DFT results

polar orthorhombic (Pca21) ZrO2 with Ti on 3.12% of the cation sites, stress-free, one quasi-random Zr31TiO64 cell, uniform polarization reversal through the tetragonal structure
functional: r2SCAN+rVV10
mean travel of the anions relative to the cations: 0.569 Å
effective charge of an anion over its travel: -1.97 e

2H-tungsten diselenide (P6_3/mmc), nitrogen on the selenium site, 2H polytype, at the measured lattice, charge -1, atom: Se with 3 W at 2.54 Å and 1 N at 2.85 Å, 2.9 Å from the defect
functional: r2SCAN
Bader charge of Se (ground state): -0.54 e
change in the Bader charge of Se (from the perfect crystal): 0.01 e

AlIr (Pm-3m), P trapped at a vacancy of Ir, P with 8 Al and 6 Ir neighbors, including Ir vacancy formation, chemical potentials from gaseous P2 for P and the pure element for Ir
functional: RPBE on rescaled r2SCAN geometries
remark: not checked against measurements; the real crystal is probably full of vacancies, unlike this ideal one
solution energy (without zero-point energy): 2.46 eV
solution energy (with zero-point energy from r2SCAN): 2.48 eV

GaBr2 + Cl⁺ + 2e⁻ channel in the electron ionization of gas-phase GaClBr2
functional: r2SCAN-D4//ωB97X-D3(BJ)
remark: not checked against measurements
thermochemical threshold energy at 0 K: 17.03 eV

tantalum hemicarbide (Ta2C) (P-3m1), dissolved Mo, element-rich limits at μi = μi(pure element) or where a vacancy formation energy reaches zero, other compounds neglected
functional: PBEsol on r2SCAN geometries
remark: not checked against measurements
equilibrium activation energy of diffusion as an interstitial, from its most stable site (Ta-rich): 9.31 eV
equilibrium activation energy of diffusion as an interstitial, from its most stable site (C-rich): 10.31 eV

the reaction H2* + F* → HF* + H* on Ru/Si-terminated CsCl-type RuSi(110)
functional: harmonic transition-state theory on r2SCAN+rVV10//rev-vdW-DF2
remark: the same calculation in rev-vdW-DF2 missed its lab check on barriers
log10 of the forward rate constant in s⁻¹ (200 °C, per site at unit coverages): 2.5
log10 of the forward rate constant in s⁻¹ (300 °C, per site at unit coverages): 4.2
log10 of the forward rate constant in s⁻¹ (400 °C, per site at unit coverages): 5.5
log10 of the backward rate constant in s⁻¹ (300 °C, per site at unit coverages): 9.8

a-InGaZnO (In:Ga:Zn = 1:1:2), In atom (bonded to 5 O at 2.08 to 2.27 Å), defect-free, melt-quenched sample 3
functional: r2SCAN with semicore states
remark: such values missed their lab check, which had only other elements; a learned potential made the glass
quadrupole coupling C_Q of ¹¹⁵In: -120 MHz

elementary step SiCl3N(CH3)2* + * → SiCl2N(CH3)2* + Cl* on C54-TiSi2(111) with Si termination
functional: optB88-vdW//rev-vdW-DF2
remark: the same calculation in rev-vdW-DF2 missed its lab check
activation barrier from the adsorbed reactant: 0.88 eV
energy of the transition state relative to the gas-phase reactant: 0.09 eV